Relaxed structures from a DFT study of F on C's site at the C core of the 90° Shockley partial in SiC (F-43m)

They can include metastable forms and reference structures, such as a clean host or a free molecule. Learned potentials proposed many of the starting structures, and made any amorphous part.

The defect in the dipole's cell (C287FSi288, charge +1), relaxed in r2SCAN:
576
Lattice="15.0888 -15.1411 0.0158 16.9147 15.1411 -0.0209 0 0 12.3218" pbc="T T T"
Si 17.456 -12.29 0.011
C 17.393 -10.401 0.01
Si 13.836 -9.779 0.009
Si 19.145 -9.752 0.008
C 8.444 -7.879 0.012
C 13.823 -7.883 0.008
C 19.135 -7.876 0.012
Si 15.606 -7.257 0.012
Si 20.903 -7.273 0.016
C 15.644 -5.365 0.014
C 20.925 -5.393 0.026
Si 6.601 -4.693 0.008
Si 12.094 -4.715 0.004
Si 17.424 -4.739 0.019
C 6.525 -2.803 0.004
C 12.2 -2.823 0.004
C 17.524 -2.848 0.018
Si 2.871 -2.196 0.005
Si 14.037 -2.197 0.008
Si 19.298 -2.219 0.033
C 2.611 -0.309 0.029
C 14.297 -0.314 0.008
Si 16.093 0.324 -0.004
Si 6.049 0.356 0.018
C 16.279 2.212 0
C 27.265 2.158 -0.007
C 11.072 2.342 -0.002
Si 18.078 2.847 -0.006
Si 12.825 2.896 0.004
C 18.153 4.736 -0.003
C 23.548 4.684 0.021
C 12.867 4.763 0.008
Si 25.353 5.336 -0.002
Si 9.35 5.361 0.004
Si 14.629 5.378 0.002
Si 19.949 5.36 -0.002
C 9.35 7.211 0.026
C 14.635 7.255 0.001
C 19.966 7.256 -0.005
Si 11.105 7.848 0.02
Si 16.4 7.889 -0.007
Si 21.756 7.892 0.001
C 11.07 9.719 0.032
C 16.36 9.776 -0.014
C 21.73 9.792 -0.009
Si 12.818 10.356 -0.011
Si 18.125 10.411 -0.016
Si 22.694 -4.819 0.066
C 22.74 -2.915 0.092
Si 24.509 -2.318 0.138
Si 10.916 0.496 0.143
Si 23.548 2.762 0.055
C 25.043 -0.499 0.583
Si 8.815 0.499 1.17
C 26.58 -0.493 1.299
C 13.05 -12.935 1.538
Si 14.813 -12.296 1.546
C 14.738 -10.406 1.548
C 20.031 -10.371 1.536
Si 11.133 -9.801 1.548
Si 16.505 -9.774 1.55
C 11.132 -7.884 1.545
C 21.777 -7.89 1.55
Si 12.931 -7.253 1.55
C 7.552 -5.295 1.544
Si 9.37 -4.659 1.508
C 3.822 -2.812 1.549
C 9.414 -2.732 1.45
Si 26.957 -2.328 1.529
Si 11.343 -2.152 1.532
C 22.167 -0.38 1.488
C 16.936 -0.318 1.533
Si 18.753 0.317 1.511
Si 30.169 0.312 1.499
C 3.259 2.227 1.532
C 13.649 2.219 1.545
C 18.96 2.202 1.528
C 8.45 2.312 1.472
Si 26.271 2.733 1.541
Si 20.791 2.811 1.529
Si 4.981 2.898 1.519
Si 10.202 2.936 1.533
Si 15.425 2.851 1.543
C 15.495 4.737 1.542
C 20.846 4.713 1.534
C 26.244 4.669 1.532
Si 6.697 5.391 1.516
Si 11.99 5.377 1.548
Si 17.274 5.371 1.537
C 17.289 7.261 1.535
C 22.668 7.256 1.543
Si 13.747 7.874 1.541
Si 19.07 7.895 1.533
C 13.707 9.752 1.534
C 19.038 9.79 1.527
Si 15.458 10.397 1.523
Si 20.82 10.433 1.529
C 15.356 12.282 1.5
Si 17.101 12.931 1.509
C 16.881 14.821 1.511
C 16.492 -7.886 1.551
Si 18.26 -7.256 1.554
Si 23.549 -7.31 1.569
Si 7.546 -7.227 1.554
C 23.546 -5.46 1.582
C 12.969 -5.352 1.552
C 18.292 -5.371 1.556
Si 20.061 -4.757 1.568
Si 25.293 -4.84 1.618
Si 14.772 -4.73 1.555
C 20.142 -2.87 1.564
C 14.879 -2.837 1.558
Si 21.913 -2.269 1.605
Si 16.688 -2.203 1.558
Si 5.609 -2.145 1.566
C 5.334 -0.259 1.614
C 11.76 -0.3 1.595
Si 3.478 0.341 1.561
Si 13.503 0.328 1.565
C 24.383 2.11 1.645
C 10.224 4.784 1.552
Si 22.655 5.334 1.56
C 11.988 7.244 1.556
C 25.256 -2.997 1.68
Si 23.921 0.239 1.857
C 9.095 -0.279 2.897
Si 27.401 0.27 2.949
Si 8.603 -2.105 3.023
C 29.275 -0.334 2.999
Si 21.336 0.283 3.016
Si 7.578 2.941 3.019
C 7.581 4.797 3.05
Si 14.465 12.919 3.036
C 15.714 -12.926 3.084
Si 17.464 -12.288 3.091
C 12.052 -10.42 3.084
C 17.396 -10.403 3.089
Si 13.835 -9.781 3.086
Si 19.149 -9.765 3.086
C 8.444 -7.88 3.092
C 13.826 -7.886 3.088
C 19.134 -7.89 3.091
Si 15.609 -7.257 3.091
Si 20.896 -7.279 3.091
Si 10.239 -7.227 3.082
C 15.65 -5.366 3.093
C 20.908 -5.419 3.1
C 10.261 -5.3 3.072
Si 22.672 -4.849 3.111
Si 12.085 -4.703 3.092
Si 17.433 -4.736 3.097
Si 6.653 -4.634 3.09
C 22.684 -3.023 3.099
C 27.849 -2.901 3.073
C 12.171 -2.805 3.103
C 17.538 -2.847 3.096
C 6.647 -2.668 3.09
Si 2.863 -2.198 3.081
Si 14.03 -2.19 3.103
Si 19.322 -2.22 3.102
C 2.62 -0.307 3.084
C 14.3 -0.307 3.118
C 19.547 -0.332 3.063
Si 0.82 0.323 3.063
Si 10.867 0.344 3.097
Si 16.104 0.325 3.094
C 11.017 2.234 3.068
C 16.286 2.213 3.081
C 21.657 2.166 3.087
C 27.243 2.167 3.053
C 5.822 2.349 3.071
Si 18.085 2.846 3.074
Si 29.034 2.822 3.052
Si 12.791 2.853 3.08
C 12.847 4.735 3.087
C 18.159 4.738 3.074
C 23.546 4.687 3.12
Si 25.354 5.334 3.08
Si 9.344 5.392 3.084
Si 14.619 5.364 3.081
Si 19.955 5.367 3.074
C 9.341 7.247 3.098
C 14.627 7.246 3.08
C 19.976 7.27 3.071
Si 11.109 7.845 3.102
Si 16.395 7.885 3.074
Si 21.772 7.911 3.078
C 11.091 9.698 3.12
C 16.355 9.773 3.065
C 21.762 9.833 3.069
Si 12.828 10.36 3.081
Si 18.121 10.409 3.064
C 18.02 12.297 3.052
Si 24.364 -2.344 3.241
Si 6.013 0.498 3.216
Si 23.533 2.766 3.175
C 23.847 -0.508 3.715
Si 8.107 0.507 4.253
C 22.309 -0.491 4.39
C 26.735 -0.375 4.534
C 13.038 -12.936 4.614
Si 14.809 -12.299 4.623
C 14.736 -10.408 4.627
C 20.031 -10.365 4.635
Si 11.153 -9.776 4.625
Si 16.505 -9.774 4.629
C 11.144 -7.869 4.621
C 16.493 -7.886 4.631
C 21.781 -7.881 4.631
Si 18.261 -7.255 4.63
Si 23.547 -7.284 4.648
Si 7.546 -7.226 4.632
Si 12.94 -7.246 4.627
C 18.296 -5.374 4.636
C 7.551 -5.297 4.63
C 12.98 -5.349 4.627
Si 20.066 -4.764 4.637
Si 9.367 -4.661 4.623
Si 14.783 -4.728 4.634
C 20.152 -2.89 4.639
C 3.804 -2.83 4.617
C 14.901 -2.839 4.638
C 9.406 -2.734 4.622
Si 21.917 -2.316 4.604
Si 26.976 -2.267 4.603
Si 16.717 -2.202 4.643
Si 5.574 -2.145 4.626
C 16.944 -0.317 4.629
Si 3.417 0.334 4.644
Si 18.741 0.319 4.609
Si 30.153 0.312 4.56
C 3.253 2.228 4.621
C 13.638 2.222 4.625
C 18.95 2.21 4.616
C 8.439 2.318 4.554
Si 15.423 2.849 4.62
Si 20.772 2.841 4.608
Si 26.342 2.815 4.626
Si 4.978 2.906 4.622
Si 10.195 2.898 4.605
C 15.494 4.737 4.621
C 20.838 4.735 4.616
C 26.281 4.717 4.615
C 10.216 4.768 4.619
Si 6.699 5.396 4.6
Si 11.985 5.369 4.629
Si 17.275 5.369 4.616
Si 22.648 5.352 4.64
C 11.986 7.236 4.639
C 17.288 7.259 4.614
C 22.665 7.266 4.623
Si 13.748 7.868 4.622
Si 19.069 7.89 4.613
C 13.713 9.743 4.616
C 19.034 9.783 4.605
Si 15.462 10.398 4.605
Si 20.814 10.424 4.607
C 15.37 12.288 4.584
Si 17.11 12.933 4.59
C 16.887 14.825 4.577
C 23.55 -5.427 4.664
Si 25.308 -4.825 4.673
C 25.301 -2.973 4.696
Si 11.299 -2.154 4.657
C 5.162 -0.283 4.681
C 11.579 -0.27 4.7
Si 13.438 0.34 4.654
C 24.558 2.149 4.729
Si 24.992 0.269 4.936
C 7.825 -0.285 5.963
Si 21.506 0.302 6.015
C 22.792 -2.885 6.138
C 27.857 -2.915 6.14
Si 8.32 -2.138 6.094
C 19.644 -0.329 6.106
C 29.361 -0.336 6.115
Si 27.571 0.271 6.067
C 21.689 2.191 6.116
C 5.874 2.255 6.146
Si 29.046 2.835 6.146
Si 7.588 2.929 6.106
C 7.58 4.787 6.134
C 16.36 9.777 6.147
Si 18.126 10.412 6.146
C 18.027 12.3 6.137
Si 14.479 12.911 6.126
C 15.708 -12.926 6.166
Si 17.458 -12.286 6.171
C 12.057 -10.41 6.167
C 17.396 -10.397 6.17
Si 13.84 -9.775 6.169
Si 19.149 -9.745 6.167
C 8.446 -7.874 6.173
C 13.829 -7.879 6.169
C 19.142 -7.868 6.172
Si 15.614 -7.251 6.171
Si 20.909 -7.256 6.169
Si 10.245 -7.235 6.162
C 15.66 -5.359 6.176
C 20.941 -5.378 6.18
C 10.277 -5.324 6.151
Si 22.7 -4.763 6.189
Si 6.601 -4.692 6.169
Si 12.096 -4.713 6.166
Si 17.449 -4.729 6.179
C 6.524 -2.802 6.165
C 12.203 -2.822 6.167
C 17.582 -2.841 6.187
Si 2.872 -2.195 6.167
Si 14.041 -2.195 6.172
Si 19.398 -2.215 6.19
C 2.613 -0.308 6.19
C 14.298 -0.312 6.17
Si 0.809 0.322 6.159
Si 16.095 0.326 6.159
Si 6.049 0.359 6.178
C 16.28 2.214 6.161
C 27.269 2.164 6.155
C 11.073 2.344 6.158
Si 18.08 2.848 6.154
Si 23.545 2.779 6.208
Si 12.825 2.898 6.164
C 18.154 4.738 6.159
C 23.552 4.697 6.18
C 12.868 4.764 6.169
Si 25.355 5.342 6.158
Si 9.344 5.384 6.158
Si 14.63 5.379 6.163
Si 19.95 5.362 6.159
C 9.338 7.251 6.173
C 14.635 7.257 6.163
C 19.966 7.258 6.157
Si 11.109 7.851 6.181
Si 16.4 7.89 6.155
Si 21.756 7.894 6.161
C 11.078 9.714 6.202
C 21.73 9.793 6.151
Si 12.83 10.357 6.155
Si 24.558 -2.322 6.272
Si 10.916 0.498 6.303
C 25.059 -0.496 6.754
Si 8.815 0.501 7.329
C 26.593 -0.492 7.459
C 9.413 -2.731 7.61
C 22.178 -0.283 7.602
C 8.45 2.315 7.63
C 13.052 -12.933 7.7
Si 14.815 -12.294 7.707
C 14.74 -10.404 7.708
C 20.031 -10.37 7.697
Si 11.136 -9.796 7.708
Si 16.508 -9.771 7.71
C 11.135 -7.881 7.706
C 16.498 -7.88 7.711
C 21.776 -7.887 7.71
Si 23.545 -7.306 7.726
Si 7.547 -7.225 7.715
Si 12.935 -7.25 7.71
Si 18.267 -7.249 7.712
C 18.319 -5.359 7.72
C 7.552 -5.293 7.705
C 12.975 -5.349 7.712
Si 9.371 -4.658 7.668
Si 14.78 -4.726 7.713
Si 20.1 -4.744 7.721
C 3.822 -2.812 7.711
C 14.894 -2.834 7.716
Si 26.988 -2.325 7.684
Si 11.342 -2.151 7.691
Si 16.713 -2.2 7.711
Si 22.107 -2.158 7.677
Si 5.609 -2.145 7.727
C 16.943 -0.314 7.693
Si 3.478 0.341 7.722
Si 13.502 0.329 7.725
Si 18.763 0.319 7.66
Si 30.172 0.314 7.663
C 3.259 2.227 7.693
C 13.649 2.221 7.706
C 18.964 2.204 7.689
Si 26.277 2.743 7.701
Si 20.797 2.814 7.685
Si 4.982 2.898 7.679
Si 10.201 2.941 7.69
Si 15.426 2.852 7.703
C 15.496 4.739 7.703
C 20.848 4.716 7.699
C 26.248 4.677 7.692
C 10.221 4.791 7.704
Si 22.656 5.339 7.721
Si 6.697 5.39 7.674
Si 11.991 5.378 7.708
Si 17.275 5.372 7.699
C 11.988 7.242 7.718
C 17.29 7.262 7.696
C 22.668 7.259 7.704
Si 13.749 7.873 7.704
Si 19.071 7.895 7.695
C 13.711 9.75 7.7
C 19.039 9.79 7.689
Si 15.462 10.397 7.688
Si 20.82 10.433 7.69
C 15.366 12.282 7.674
Si 17.107 12.931 7.676
C 16.884 14.822 7.673
C 23.529 -5.406 7.765
Si 25.31 -4.836 7.782
C 25.296 -3.005 7.809
C 20.28 -2.855 7.758
C 5.334 -0.258 7.774
C 11.76 -0.299 7.755
C 24.391 2.136 7.802
Si 23.922 0.291 7.991
C 9.094 -0.278 9.056
Si 27.4 0.269 9.108
C 15.712 -12.928 9.246
C 12.052 -10.419 9.245
Si 13.836 -9.78 9.247
Si 19.143 -9.777 9.248
C 13.828 -7.885 9.248
Si 10.24 -7.226 9.243
C 10.261 -5.299 9.231
Si 12.086 -4.702 9.25
C 27.836 -2.903 9.243
C 17.564 -2.845 9.249
Si 24.311 -2.251 9.22
Si 2.864 -2.198 9.245
Si 19.357 -2.212 9.247
Si 8.603 -2.105 9.183
C 2.62 -0.308 9.245
C 19.554 -0.329 9.219
C 29.272 -0.335 9.161
Si 0.819 0.321 9.226
Si 16.106 0.327 9.25
Si 21.339 0.278 9.152
C 11.016 2.235 9.225
C 16.287 2.214 9.241
C 27.243 2.168 9.214
C 5.822 2.347 9.231
Si 18.087 2.846 9.233
Si 29.034 2.823 9.214
Si 7.578 2.937 9.179
Si 12.791 2.853 9.24
C 12.847 4.735 9.247
C 18.16 4.738 9.236
C 7.58 4.793 9.21
Si 25.355 5.336 9.241
Si 9.344 5.383 9.24
Si 14.619 5.363 9.242
Si 19.957 5.364 9.238
C 14.628 7.245 9.242
C 19.977 7.268 9.235
Si 16.396 7.884 9.236
Si 21.772 7.91 9.24
C 16.357 9.771 9.229
C 21.762 9.832 9.231
Si 12.827 10.358 9.245
Si 18.122 10.408 9.227
C 18.021 12.296 9.218
Si 14.458 12.918 9.206
Si 17.461 -12.292 9.253
C 17.391 -10.408 9.25
C 8.444 -7.879 9.253
C 19.119 -7.905 9.255
Si 15.611 -7.255 9.25
Si 20.875 -7.326 9.256
C 20.884 -5.459 9.274
C 15.656 -5.363 9.252
Si 22.653 -5.124 9.339
Si 17.44 -4.732 9.252
Si 6.653 -4.635 9.251
C 12.171 -2.804 9.261
C 6.646 -2.668 9.251
Si 14.03 -2.189 9.256
C 14.301 -0.306 9.277
Si 10.866 0.344 9.256
C 21.664 2.158 9.256
Si 23.536 2.772 9.338
C 23.547 4.69 9.282
C 9.339 7.241 9.254
Si 11.111 7.84 9.264
C 11.088 9.695 9.284
Si 6.013 0.496 9.376
F 22.441 -3.475 9.891
C 23.837 -0.497 9.859
Si 8.106 0.505 10.414
C 22.309 -0.57 10.505
Si 26.897 -2.274 10.742
C 26.716 -0.379 10.688
Si 30.148 0.31 10.721
C 8.439 2.315 10.715
C 15.36 12.286 10.749
C 16.883 14.824 10.738
C 13.036 -12.938 10.776
Si 14.807 -12.302 10.785
C 14.733 -10.411 10.789
C 20.026 -10.374 10.797
Si 11.151 -9.778 10.786
Si 16.501 -9.779 10.791
C 11.142 -7.87 10.782
C 16.486 -7.89 10.793
C 21.777 -7.904 10.797
Si 23.562 -7.355 10.838
Si 18.252 -7.265 10.796
Si 7.545 -7.228 10.793
Si 12.938 -7.247 10.787
C 12.977 -5.351 10.785
C 18.282 -5.381 10.8
C 7.551 -5.299 10.791
Si 20.042 -4.786 10.82
Si 25.29 -4.828 10.826
Si 9.367 -4.662 10.784
Si 14.779 -4.729 10.79
C 25.161 -2.966 10.794
C 20.108 -2.894 10.824
C 3.805 -2.831 10.779
C 14.894 -2.84 10.789
C 9.406 -2.734 10.781
Si 11.299 -2.154 10.815
Si 16.704 -2.203 10.786
Si 5.574 -2.147 10.787
C 5.161 -0.285 10.843
C 16.943 -0.318 10.786
Si 3.416 0.331 10.805
Si 13.438 0.34 10.813
Si 18.739 0.321 10.762
C 3.251 2.224 10.782
C 13.637 2.221 10.785
C 18.95 2.207 10.777
Si 15.423 2.848 10.78
Si 20.773 2.826 10.773
Si 26.341 2.813 10.787
Si 4.976 2.899 10.784
Si 10.195 2.893 10.764
C 15.493 4.735 10.782
C 20.84 4.723 10.782
C 26.28 4.715 10.776
C 10.216 4.76 10.777
Si 22.648 5.347 10.803
Si 6.696 5.375 10.765
Si 11.984 5.365 10.79
Si 17.274 5.367 10.777
C 11.985 7.233 10.8
C 17.288 7.257 10.775
C 22.665 7.263 10.785
Si 13.748 7.866 10.784
Si 19.069 7.889 10.774
C 13.711 9.741 10.778
C 19.035 9.782 10.767
Si 15.459 10.396 10.766
Si 20.814 10.423 10.769
Si 17.104 12.932 10.754
C 23.559 -5.508 10.862
C 11.578 -0.27 10.859
C 24.555 2.147 10.889
Si 21.804 -2.278 11.001
Si 24.983 0.267 11.094
C 7.825 -0.286 12.125
Si 21.486 0.271 12.228
Si 27.559 0.263 12.225
C 15.706 -12.928 12.327
C 12.053 -10.414 12.328
Si 10.243 -7.238 12.323
C 10.275 -5.326 12.312
C 27.803 -2.916 12.287
Si 8.321 -2.139 12.255
C 19.625 -0.341 12.27
C 29.349 -0.34 12.274
Si 0.807 0.32 12.32
C 21.69 2.156 12.286
C 5.873 2.251 12.308
Si 29.043 2.831 12.307
Si 7.588 2.922 12.269
C 7.58 4.777 12.299
C 18.025 12.299 12.297
Si 14.446 12.908 12.278
